First-principles data

r2SCAN+rVV10 run on ZrF4 (amorphous), top Zr atom (originally bonded to 6 F) carrying 2 Br (the surface has 2 F fewer), periodic surface cell, 1.39 nm² in area (remark: one site of one small amorphous model) finished: QTAIM charge of the Zr atom = 2.66 e, total Bader charge of the ligands = -1.05 e, outward movement of the Zr atom = -0.08 Å, shortest Zr-surface bond distance, d_min = 2.05 Å, CN of Zr to the surface (remaining bonds, excluding ligands) = 5
r2SCAN+rVV10 run on Ge4SeS3 (space group P-1), Zr on Ge's site, an ordered alloy, on the 2i site with 2 S + 1 Se neighbours at a mean 2.48 Å (remark: this charge state isn't settled) finished: net atomic charge of Zr from Bader analysis, defect charge state 0 = 1.69 e